Simulation summary

Q: What does PBEsol give for the F–P complex (F_i–P_Ge) in diamond-cubic germanium (exp. lattice, q = 0, C3v) (remark: the cell may be too small)?
A: The minimum F-Ge bond distance at the defect in the 64-site cell with one k-point is 2.094 Å and the ⟨d(P–Ge)⟩ (defect P, 3 neighbors, 64-site cell, 1 k-point) is 2.409 Å.